MgMnAu2 (space group P4/mmm) by r2SCAN meta-GGA -> free-carrier plasma energy without interband screening 6.32 eV, lowest principal unscreened plasma frequency 6.21 eV, Q_LSP (−ε′/ε″) at 633 nm 0.33, solar absorptivity of the opaque material 29 %, daylight transmission at 10 nm thickness 23 %, spectral width of the hyperbolic regime 0.00 eV
L21 Co2VGa by r2SCAN meta-GGA -> free-carrier plasma energy without interband screening 2.81 eV, first (lowest) plasmon energy 16.88 eV, solar absorptivity of the opaque material 43 %, daylight transmission at 10 nm thickness 7 %, mean ε2 over 800–2500 nm (interband only, no Drude term) 14
LaNiAs (space group P-6m2) by r2SCAN meta-GGA -> free-carrier plasma energy without interband screening 2.19 eV, lowest principal unscreened plasma frequency 1.08 eV, first (lowest) plasmon energy 14.06 eV, solar absorptivity of the opaque material 55 %, daylight transmission at 10 nm thickness 33 %, spectral width of the hyperbolic regime 0.04 eV
Sr3Pd2Ag7 (space group R-3m) by r2SCAN meta-GGA -> free-carrier plasma energy without interband screening 4.50 eV, first (lowest) plasmon energy 8.28 eV, Q_LSP (−ε′/ε″) at 633 nm 1.1, solar absorptivity of the opaque material 32 %, daylight transmission at 10 nm thickness 48 %, spectral width of the hyperbolic regime 0.00 eV
Sc2Pd4ZnSn (space group R-3m) by r2SCAN meta-GGA -> free-carrier plasma energy without interband screening 4.37 eV, lowest principal unscreened plasma frequency 3.63 eV, first (lowest) plasmon energy 12.63 eV, Q_LSP (−ε′/ε″) at 633 nm 0.64, solar absorptivity of the opaque material 41 %, daylight transmission at 10 nm thickness 52 %
Y3CuGa3Ge2 (space group P-62m) by r2SCAN meta-GGA -> free-carrier plasma energy without interband screening 3.63 eV, lowest principal unscreened plasma frequency 3.53 eV, first (lowest) plasmon energy 14.71 eV, solar absorptivity of the opaque material 43 %, daylight transmission at 10 nm thickness 20 %, spectral width of the hyperbolic regime 0.00 eV
HfTiCu2Si4 (space group P4mm) by r2SCAN meta-GGA -> free-carrier plasma energy without interband screening 3.90 eV, lowest principal unscreened plasma frequency 3.43 eV, first (lowest) plasmon energy 18.77 eV, solar absorptivity of the opaque material 44 %, daylight transmission at 10 nm thickness 22 %, spectral width of the hyperbolic regime 0.00 eV
Mg4ZnIn4 (space group I4/mmm) by r2SCAN meta-GGA -> free-carrier plasma energy without interband screening 7.70 eV, lowest principal unscreened plasma frequency 7.50 eV, first (lowest) plasmon energy 11.40 eV, Q_LSP (−ε′/ε″) at 633 nm 1.8, solar absorptivity of the opaque material 13 %, daylight transmission at 10 nm thickness 14 %